First-principles data

Task: estimate the DFT-r2SCAN result for RhBaNaH6 (F-43m, #216).
Answer: band-gap shift per unit pressure -1.7 meV/GPa, computed V(dE_g/dV) 0.06 eV, computed slope of the minimum direct gap vs. ln(V/V_0) -0.16 eV and bulk modulus 34.8 GPa

Q: What does DFT-r2SCAN give for lanthanum tantalate (Pbca, #61)?
A: The band-gap shift per unit pressure is -28.0 meV/GPa, the computed V(dE_g/dV) is 4.26 eV and the bulk modulus is 152 GPa.

Q: What does r²SCAN+rVV10 give for W3Te2Se2S2 (P3m1, #156)?
A: The band-gap shift per unit pressure is 4.3 meV/GPa, the computed V(dE_g/dV) is -0.15 eV, the computed slope of the minimum direct gap vs. ln(V/V_0) is -1.48 eV and the bulk modulus is 34.5 GPa.

Q: What does r²SCAN+U give for lanthanum cobalt manganite (C2/m, #12)?
A: The band-gap shift per unit pressure is 5.7 meV/GPa, the computed V(dE_g/dV) is -0.99 eV, the computed slope of the minimum direct gap vs. ln(V/V_0) is -1.33 eV, the slope of ln(magnetic moment) vs. ln(volume) is 0.21 and the bulk modulus is 173 GPa.

Task: estimate the r²SCAN+U result for FeRhNbO6 (P42nm).
Answer: band-gap shift per unit pressure -3.0 meV/GPa, computed V(dE_g/dV) 0.67 eV, computed slope of the minimum direct gap vs. ln(V/V_0) 0.68 eV, slope of ln(magnetic moment) vs. ln(volume) 0.25 and bulk modulus 226 GPa

Q: What does DFT-r2SCAN give for ZrCuCsS3 (Cmcm, #63)?
A: The band-gap shift per unit pressure is -10.0 meV/GPa, the computed V(dE_g/dV) is 0.41 eV, the computed slope of the minimum direct gap vs. ln(V/V_0) is 0.41 eV and the bulk modulus is 40.8 GPa.

Task: estimate the r²SCAN+rVV10 result for C12H17FN2O3 (P-1, #2).
Answer: band-gap shift per unit pressure -58.7 meV/GPa, computed V(dE_g/dV) 0.69 eV, computed slope of the minimum direct gap vs. ln(V/V_0) 0.69 eV and bulk modulus 11.7 GPa

Q: What does r²SCAN+rVV10 give for SrSe3 (Pc, #7)?
A: The band-gap shift per unit pressure is -73.2 meV/GPa, the computed V(dE_g/dV) is 2.47 eV, the computed slope of the minimum direct gap vs. ln(V/V_0) is 1.65 eV and the bulk modulus is 33.7 GPa.